Simulation summary

formula & symmetry & case & method & result \\
\hline
O at the Σ5 (310)[001] symmetric tilt grain boundary in fcc Al & - & interstitial, 0.99 solute atoms/nm² & r2SCAN & smallest distance between an oxygen atom and any aluminum atom 1.86 Å; normal expansion relative to the clean grain boundary 0.06 Å \\
nickel monoaluminide & #221 & defect pair of copper and off-center oxygen, each replacing one nickel atom,, CsCl prototype, 108-site cell, d_pair = 4.94 Å, d_sites = 4.05 Å, no host atom neighboring both defects, O adjacent to 4 Al + 1 Ni & r2SCAN & closest O-Al contact 1.97 Å; O off-site displacement 1.17 Å \\